* Ga₂O₃ (amorphous), Ga atom (bonded to 4 O; 2.90 Å from the defect) at interstitial H (charge -1; as H on metal; nearest metals Ga at 1.6 Å, Ga at 2.8 Å, Ga at 2.9 Å, Ga at 3.0 Å and Ga at 3.2 Å): LAK on r²SCAN geometries (remark: such values missed their lab check; a learned potential made the glass; usually not the lowest form at this charge) ⁷¹Ga quadrupolar coupling constant C_Q 33.8 MHz
* indium gallium oxide (amorphous, 1 In per 2 Ga), Ga atom (with a share of the trapped electrons; neighbours O at 1.89, 1.93 and 1.96 Å; nearest metal Ga at 2.63 Å; 1.49 Å from the defect) at an O vacancy (charge 0; the missing O was bonded to 3 Ga; nearest metals Ga at 1.5 Å, Ga at 1.5 Å, Ga at 2.4 Å, Ga at 3.0 Å and Ga at 3.0 Å): r2SCAN (remark: such values missed their lab check; a learned potential made the glass) ⁷¹Ga quadrupolar coupling constant C_Q 10.4 MHz, asymmetry parameter η of the electric field gradient tensor 0.06
* gallium zinc oxide (amorphous, 1 Ga per 2 Zn), Ga atom (bonded to 4 O; 3.03 Å from the defect) at an O vacancy holding two H (charge +2; as one H on metal and a hydroxyl; the missing O was bonded to 1 Ga and 3 Zn; nearest metals Zn at 1.7 Å, Zn at 2.0 Å, Zn at 2.9 Å, Ga at 3.0 Å and Zn at 3.1 Å): LAK on r²SCAN geometries (remark: such values missed their lab check; a learned potential made the glass; includes a lasting rearrangement of the glass) ⁷¹Ga quadrupolar coupling constant C_Q 16.4 MHz
* indium gallium oxide (amorphous, 2 In per 1 Ga), Ga atom (neighbours O at 1.83, 1.84 and 1.86 Å; H at 1.61 Å; nearest metal Ga at 3.06 Å; 1.61 Å from the defect) at an O vacancy holding two H (charge +2; as one H on metal and a hydroxyl; the missing O was bonded to 2 In and 2 Ga; nearest metals Ga at 1.8 Å, Ga at 1.9 Å, In at 2.7 Å, In at 3.2 Å and Ga at 3.5 Å): r2SCAN (remark: such values missed their lab check; a learned potential made the glass; includes a lasting rearrangement of the glass) ⁷¹Ga quadrupolar coupling constant C_Q 13.2 MHz, asymmetry parameter η of the electric field gradient tensor 0.52
* indium gallium oxide (amorphous, 1 In per 5 Ga), Ga atom (bonded to 4 O; 3.14 Å from the defect) at an O vacancy (charge +2; the missing O was bonded to 4 Ga; nearest metals Ga at 2.2 Å, Ga at 2.3 Å, Ga at 3.1 Å, Ga at 3.1 Å and Ga at 3.1 Å): LAK on r²SCAN geometries (remark: such values missed their lab check; a learned potential made the glass; includes a lasting rearrangement of the glass) ⁷¹Ga quadrupolar coupling constant C_Q 31.3 MHz
* amorphous Ga-Zn oxide (Ga:Zn = 5:1), Ga atom (bonded to 4 O; 2.74 Å from the defect) at interstitial H (charge +1; as a hydroxyl; nearest metals Ga at 2.4 Å, Ga at 2.5 Å, Ga at 2.7 Å, Ga at 3.1 Å and Ga at 3.4 Å): LAK on r²SCAN geometries (remark: such values missed their lab check; a learned potential made the glass; includes a lasting rearrangement of the glass; the sign means little, as η is near 1) ⁷¹Ga quadrupolar coupling constant C_Q -15.7 MHz
* gallium zinc oxide (amorphous, 2 Ga per 1 Zn), Ga atom (bonded to 4 O; 3.06 Å from the defect) at interstitial H (charge -1; as a hydroxyl; nearest metals Zn at 2.3 Å, Ga at 2.4 Å, Zn at 2.9 Å, Ga at 2.9 Å and Ga at 3.1 Å): HSE06 on r²SCAN geometries (remark: such values missed their lab check; a learned potential made the glass; metals trap two of the electrons; includes a lasting rearrangement of the glass) ⁷¹Ga quadrupolar coupling constant C_Q 20.2 MHz
* amorphous phase of In-Ga-Zn-O with 2:3:1 cation stoichiometry, Ga atom (bonded to 4 O; 3.57 Å from the defect) at interstitial H (charge -1; as a hydroxyl; nearest metals Ga at 2.1 Å, Ga at 2.3 Å, In at 2.4 Å, Zn at 2.7 Å and Zn at 3.2 Å): LAK on r²SCAN geometries (remark: such values missed their lab check; a learned potential made the glass; the structure isn't a minimum in HSE06; metals trap two of the electrons, and in HSE06 such forms are almost never as stable as charge +1) ⁷¹Ga quadrupolar coupling constant C_Q 17.3 MHz
* amorphous phase of In-Ga-Zn-O with 3:2:1 cation stoichiometry, Ga atom (bonded to 5 O; to 4 O without the defect; 3.93 Å from the defect) at an O vacancy (charge 0; the missing O was bonded to 3 In and 1 Ga; nearest metals In at 1.9 Å, In at 2.1 Å, In at 2.4 Å, Ga at 2.4 Å and Ga at 3.7 Å): LAK on r²SCAN geometries (remark: such values missed their lab check; a learned potential made the glass; it may ionize in a larger cell) ⁷¹Ga quadrupolar coupling constant C_Q -7.9 MHz
* amorphous InGaZnO4 of low density (5.24 g/cm³), Ga atom (with a share of the trapped electrons; neighbours O at 1.88, 1.90 and 1.91 Å; nearest metal Ga at 2.56 Å; 1.63 Å from the defect) at an O vacancy with one H 2.8 Å away (charge -1; as H on metal; the missing O was bonded to 2 Ga and 2 Zn; the metals nearest to the vacant site are Ga at 1.5 Å, Ga at 1.6 Å, Zn at 2.5 Å, Zn at 2.8 Å and Ga at 3.6 Å): r2SCAN (remark: such values missed their lab check; a learned potential made the glass; metals trap two of the electrons, and in HSE06 such forms are almost never as stable as charge +1) ⁷¹Ga quadrupolar coupling constant C_Q 17.2 MHz, asymmetry parameter η of the electric field gradient tensor 0.29
* amorphous phase of In-Ga-Zn-O with 1:4:1 cation stoichiometry, Ga atom (bonded to 4 O; 2.32 Å from the defect) at interstitial H (charge +1; as a hydroxyl; nearest metals Ga at 2.3 Å, Ga at 2.6 Å, In at 2.7 Å, Zn at 3.0 Å and Ga at 3.2 Å): LAK on r²SCAN geometries (remark: such values missed their lab check; a learned potential made the glass) ⁷¹Ga quadrupolar coupling constant C_Q -10.6 MHz
* indium gallium oxide (amorphous, 1 In per 1 Ga), Ga atom (bonded to 4 O; 3.75 Å from the defect) at an O vacancy (charge +2; the missing O was bonded to 2 In and 1 Ga; nearest metals In at 2.3 Å, In at 2.4 Å, Ga at 3.3 Å, In at 3.4 Å and In at 3.6 Å): r2SCAN (remark: such values missed their lab check; a learned potential made the glass) ⁷¹Ga quadrupolar coupling constant C_Q -14.2 MHz, asymmetry parameter η of the electric field gradient tensor 0.72
* gallium zinc oxide (amorphous, 1 Ga per 1 Zn), Ga atom (bonded to 4 O; 3.80 Å from the defect) at interstitial H (charge -1; as H on metal; nearest metals Zn at 1.6 Å, Zn at 2.0 Å, Zn at 3.2 Å, Ga at 3.2 Å and Zn at 3.5 Å): r2SCAN (remark: such values missed their lab check; a learned potential made the glass; usually not the lowest form at this charge) ⁷¹Ga quadrupolar coupling constant C_Q -11.4 MHz, asymmetry parameter η of the electric field gradient tensor 0.65
* amorphous phase of In-Ga-Zn-O with 3:1:2 cation stoichiometry, Ga atom (bonded to 4 O; 3.39 Å from the defect) at an O vacancy holding two H (charge 0; as two H on metals; the missing O was bonded to 4 In; nearest metals In at 2.1 Å, In at 2.2 Å, In at 2.5 Å, In at 2.5 Å and Ga at 3.6 Å): LAK on r²SCAN geometries (remark: such values missed their lab check; a learned potential made the glass) ⁷¹Ga quadrupolar coupling constant C_Q 9.3 MHz
* amorphous In-Ga-Zn oxide (In:Ga:Zn = 4:1:1), Ga atom (neighbours O at 1.80, 1.83, 1.84 and 1.96 Å; nearest metal In at 3.06 Å; 2.61 Å from the defect) at an O vacancy (charge +2; the missing O was bonded to 2 In and 1 Ga; nearest metals In at 2.5 Å, Ga at 2.6 Å, In at 2.6 Å, In at 3.2 Å and In at 3.5 Å): r2SCAN (remark: such values missed their lab check; a learned potential made the glass) ⁷¹Ga quadrupolar coupling constant C_Q 24.0 MHz, asymmetry parameter η of the electric field gradient tensor 0.55
* amorphous phase of In-Ga-Zn-O with 1:3:6 cation stoichiometry, Ga atom (with a share of the trapped electrons; neighbours O at 1.85, 1.95, 1.95 and 2.12 Å; nearest metal In at 2.74 Å; 1.94 Å from the defect) at an O vacancy with one H 2.4 Å away (charge -1; as H on metal; the missing O was bonded to 2 In, 1 Ga and 1 Zn; the metals nearest to the vacant site are In at 1.7 Å, Ga at 1.9 Å, Zn at 2.3 Å, In at 2.6 Å and Zn at 3.4 Å): r2SCAN (remark: such values missed their lab check; a learned potential made the glass; it may ionize in a larger cell; metals trap two of the electrons, and in HSE06 such forms are almost never as stable as charge +1) ⁷¹Ga quadrupolar coupling constant C_Q -11.7 MHz, asymmetry parameter η of the electric field gradient tensor 0.45